Calculated properties

* substitutional defect Mn_S in an unsupported 2H-WS2 sheet one monolayer thick: hybrid DFT (HSE06) thermodynamically stable charge state with the Fermi level at mid-gap 0.00 e, stable charge state, max. 1 e, lowest thermodynamically stable charge state -1 e
* vanadium on Mo's site in free-standing monolayer MoS2 (2H) under 2% biaxial compression: hybrid DFT (HSE06) thermodynamically stable charge state with the Fermi level at mid-gap -1 e, stable charge state, max. 0.00 e, lowest thermodynamically stable charge state -1 e